- YbIn3 in Pm-3m, (111) surface, 7.9 Å film: HISS workfunction 3.76 eV
- silver indium fluoride (Ag₅InF₈) in I4̄, #82, neutral F interstitial (Fᵢ), supercell size: 28 atoms, reference: pure elements: r2SCAN+D3(BJ)-ATM (remark: doubtful: it includes the strain energy of another functional's geometry) energy of formation -0.71 eV
- Nb11PdSe16 in Pm: GFN1-xTB (tight binding) density of states within about 0.4 eV of the Fermi energy 1.103 states/eV per atom
- RuIr₃ intermetallic in Pm3̄m, #221, (111) facet, film thickness 4.4 Å: DFT-LDA (remark: doubtful: it includes the strain energy of another functional's geometry) surface energy 3.33 J/m2